According to GGA-PBEsol, the band of the O-H stretch of OH bonded to Hf and Ta (one mode per cell) at the reacting site after the step Ta-O-H* + HfCl4 → Ta-O-HfCl3* + HCl (earlier: TaCl5 binds at O-H and loses Cl as HCl, then H2O replaces the grafted group's Cl with OH, releasing HCl (four times)) on alpha-cristobalite SiO2 (101) surface carrying 4.9 × 10¹⁴ single silanols/cm² (1.6 nm² surface cell) (remark: not checked against measurements; the product may have lower forms) has an infrared intensity (per cell, field normal to the surface) of 10 km/mol.